Calculated properties

Task: estimate the r2SCAN with half a core hole result for an O atom (neighbours Ga at 1.81 Å (which has 4 O), In at 2.10 Å (5 O), In at 2.16 Å (6 O)) in amorphous In-Ga-Zn oxide (In:Ga:Zn = 5:1:3) (defect-free, quenched sample 5, 1 eV broadening, energy scale calibrated to ZnO's measured peak) (remark: not checked against measurements; a learned potential made the glass).
Answer: O K-edge absorption intensity at the top of peak 1 of 3 (as a cross section) 0.90 Mb, O K-edge XAS intensity at the top of peak 2 of 3 (as a cross section) 0.97 Mb and O K-edge XANES peak cross-section (peak 3 of 3) 0.51 Mb

Task: estimate the r2SCAN with a full core hole result for an O atom (neighbours In at 2.02 Å (which has 5 O), In at 2.08 Å (5 O), In at 2.12 Å (6 O)) in amorphous In-Ga-Zn-O (In:Ga:Zn = 10:1:1) (sample 7, generated by quenching, no defect introduced, smeared by 1 eV, energy axis anchored to the peak position measured for ZnO) (remark: not checked against measurements; a learned potential made the glass).
Answer: O K-edge absorption intensity at the top of peak 1 of 3 (as a cross section) 0.79 Mb, O K-edge XAS intensity at the top of peak 2 of 3 (as a cross section) 0.93 Mb and O K-edge XANES peak cross-section (peak 3 of 3) 0.71 Mb